Computed values

titanium iridium fluoride (TiIrF₅) (P-1) / r²SCAN+U (remark: the magnetic order is undecided) / net magnetic moment 0.1 μB per atom